With scalar-relativistic Hartree-Fock, we obtain for a pair of neutral Ta and Pb atoms in vacuum (lowest state identified, atoms colliding head-on, vs. initial relative kinetic energy) (remark: not checked against measurements) a minimum approach distance at an energy of 300 eV of 1.033 Å, a minimum approach distance at an energy of 1000 eV of 0.783 Å and a minimum approach distance at an energy of 3000 eV of 0.590 Å.